DFT results

EuRhSi (P4/nmm)
functional: PBEsol
average volume per atom: 19.6 Å^3/atom

Hf2N4TiZr (P-6m2)
functional: PBEsol
average volume per atom: 11.0 Å^3/atom

Cu2AlBSe4 (I-4)
functional: r2SCAN+D4
average volume per atom: 19.0 Å^3/atom

AgInSr (Imm2), -1.5% equibiaxial strain in (001)
functional: r2SCAN
average volume per atom: 27.1 Å^3/atom